Simulation summary

compound & symmetry & system & theory & remark & result \\
\hline
Ga$_{3}$Ta & - & (100) surface slab, ~10 Å thick, outermost Ga replaced by Cd & DFT (PBE) & - & density of states within about 0.2 eV of the Fermi level 0.601 states/eV per atom \\
In$_{3}$Pd$_{2}$ & P$\bar{3}$m1, no. 164 & (0001) face, 16.9 Å thin film & DFT (LDA) & - & density of states within about 0.2 eV of the Fermi level 0.393 states/eV per atom \\
PtPdSi2 & Pmn21 & - & DFT (PBE) & - & density of states within about 0.2 eV of the Fermi level 0.245 states/eV per atom \\
NiPdRuSi$_{6}$ & I4mm, no. 107 & - & DFT (PBEsol) & - & density of states within about 0.2 eV of the Fermi level 0.267 states/eV per atom \\
Si$_{3}$C$_{2}$Ge & I$\bar{4}$m2, no. 119 & (100) face, 9.8 Å thin film & DFT (PBE) & - & density of states within about 0.2 eV of the Fermi level 0.138 states/eV per atom \\
CuAl & R$\bar{3}$m, no. 166 & - & DFT (LDA) & - & density of states within about 0.2 eV of the Fermi level 0.333 states/eV per atom \\
D022 Al$_{3}$Nb & - & (100) face, 7.7 Å thin film & DFT (PBE) & - & density of states within about 0.2 eV of the Fermi level 0.585 states/eV per atom \\
Al$_{2}$NiCo & P4/mmm, no. 123 & - & DFT (LDA) & - & density of states within about 0.2 eV of the Fermi level 0.522 states/eV per atom; mean Fermi velocity 4.361 10⁵ m/s; spin polarisation near the Fermi level 12.45 %; largest spin moment on one atom 0.461 μB \\
ZrTiSi4 & P21/m & (010) surface, 5.4 Å film & DFT (PBE) & - & density of states within about 0.2 eV of the Fermi level 0.533 states/eV per atom \\
MoGeSi & C2/m, no. 12 & (110) face, 9.0 Å thin film & DFT (PBEsol) & - & density of states within about 0.2 eV of the Fermi level 0.532 states/eV per atom \\
Al$_{4}$Ti & - & (100) surface slab, ~11 Å slab cut parallel to {210} of the cubic parent structure, with Ag occupying the outermost Al sites & DFT (r2SCAN) & - & density of states within about 0.2 eV of the Fermi level 0.529 states/eV per atom \\
Ag & Fm-3m & (001) surface, 12.2 Å film & DFT (PBEsol) & - & density of states within about 0.2 eV of the Fermi level 0.257 states/eV per atom \\
Au$_{3}$Sc & P6$_{3}$/mmc, no. 194 & (0001) face, 7.2 Å thin film & DFT (LDA) & doubtful & density of states within about 0.2 eV of the Fermi level 0.659 states/eV per atom \\
RuP & - & (100) surface slab, thickness: approx. 8 Å & DFT (PBE) & - & density of states within about 0.2 eV of the Fermi level 0.792 states/eV per atom \\
TiHfSi$_{2}$ & P2$_{1}$/m, no. 11 & - & AM05 & - & density of states within about 0.2 eV of the Fermi level 0.276 states/eV per atom \\
GaNi$_{2}$As & Pmc2$_{1}$, no. 26 & - & DFT (PBEsol) & - & density of states within about 0.2 eV of the Fermi level 0.345 states/eV per atom; shear modulus (Hill average) 62.72 GPa; Young's modulus (Hill average) 164.7 GPa \\
InGaAsSb & R3m & - & r²SCAN+SOC & - & density of states within about 0.2 eV of the Fermi level 0.057 states/eV per atom \\
tetragonal WSi$_{2}$ & I4/mmm, no. 139 & (101) face, 5.9 Å thin film & DFT (PBEsol) & - & density of states within about 0.2 eV of the Fermi level 0.646 states/eV per atom \\
TaPbPCl & P3m1 & - & rSCAN & - & density of states within about 0.2 eV of the Fermi level 0.333 states/eV per atom \\
GeSi$_{4}$C & P3m1, no. 156 & (11$\bar{2}$0) face, 5.4 Å thin film & DFT (LDA) & - & density of states within about 0.2 eV of the Fermi level 0.192 states/eV per atom \\
AlYSi & Cmcm, no. 63 & (100) face, 4.0 Å thin film & DFT (PBE) & - & density of states within about 0.2 eV of the Fermi level 0.484 states/eV per atom \\
GaTi$_{2}$ & P6$_{3}$/mmc, no. 194 & (11$\bar{2}$0) face, 9.0 Å thin film & DFT (PBEsol) & - & density of states within about 0.2 eV of the Fermi level 1.366 states/eV per atom \\
Co$_{2}$Fe & P$\bar{3}$m1, no. 164 & (0001) face, 18.5 Å thin film & DFT (LDA) & - & density of states within about 0.2 eV of the Fermi level 1.245 states/eV per atom; spin polarisation near the Fermi level -67.47 %; largest spin moment on one atom 2.433 μB \\
Nb$_{2}$CN & Imm2, no. 44 & (100) face, 4.5 Å thin film & DFT (r2SCAN) & - & density of states within about 0.2 eV of the Fermi level 0.720 states/eV per atom \\